We ran GGA-PBEsol on a Ni_Al center in AlCuCaBa (R3m) (1/7 substitution) and found that its DOS near EF (about ±0.4 eV) is 0.874 states/eV per atom.
When an Al_Si center (site 2 of 4) in Sn4Si4C5Ge3 (P1) (1/8 substitution) is calculated with GGA-PBEsol, the DOS near EF (about ±0.4 eV) is 0.128 states/eV per atom.
We ran r²SCAN-L on infinite-layer SrCuO2 (P4/mmm) and found that its DOS near EF (about ±0.4 eV) is 0.187 states/eV per atom.
We ran rev-vdW-DF2 on In3ZrHf3 (P6_3/m) and found that its DOS near EF (about ±0.4 eV) is 0.710 states/eV per atom.
When a neutral Se vacancy (site 2 of 6) in a sheet of PdZrWSe6 (27-atom cell) is calculated with GGA-PBEsol, the DOS near EF (about ±0.4 eV) is 0.311 states/eV per atom.
When Ga substituting for Ge (5-fold site) in CaZn4Ge3 (P4/mmm) (1 in 12) is calculated with r²SCAN+SOC, the DOS near EF (about ±0.4 eV) is 0.170 states/eV per atom.
We ran HSE06 hybrid DFT on AlB2-type vanadium diboride (P6/mmm) and found that its DOS near EF (about ±0.4 eV) is 0.286 states/eV per atom.
When Ni5Co3Ru2 (P3m1) is calculated with AM05, the DOS near EF (about ±0.4 eV) is 1.239 states/eV per atom, the degree of spin polarisation around EF is -38.99 % and the highest spin magnetic moment among all atomic sites is 1.822 μ_B.